| formula | system | functional | result |
|---|---|---|---|
| transition state of the gas-phase abstraction Rh(EtCp)(chd) + OH → Rh(cyclo[C(CH2CH2)CHCHCHCH])(chd) + H2O | doublet path; chd: 1,3-cyclohexadiene | ωB97X-D3(BJ) | magnitude of the imaginary frequency 960 cm-1; total Hirshfeld charge on the first reactant's atoms 0.14 e; net spin population on the first reactant's atoms 0.39 |
| gas-phase protonolysis TS for SiCl2(CH3)2 + HCl → SiCl3CH3 + CH4 | singlet path | ωB97X-D3(BJ) | magnitude of the imaginary frequency 513 cm-1; Si-H distance (additional bond between the two reactants) 1.81 Å; Si-H Mayer bond order (additional bond between the two reactants) 0.17; total Hirshfeld charge on the first reactant's atoms 0.21 e |
| transition state of the gas-phase silylation Co(tmeda)Cl2 + SiH2Cl2 → Co(SiHCl2)(tmeda)Cl + HCl | quartet path; tmeda: tetramethylethylenediamine | ωB97X-D3(BJ) | magnitude of the imaginary frequency 709 cm-1; Co-H distance (additional bond between the two reactants) 1.79 Å; Co-H Mayer bond order (additional bond between the two reactants) 0.20; Cl-Si distance (additional bond between the two reactants) 3.30 Å; Cl-Si Mayer bond order (additional bond between the two reactants) 0.12; total Hirshfeld charge on the first reactant's atoms 0.04 e |
| the transition state of the gas-phase protolysis WF5I + HI → WF4I2 + HF | singlet path | ωB97X-D3(BJ) | magnitude of the imaginary frequency 766 cm-1; total Hirshfeld charge on the first reactant's atoms -0.07 e |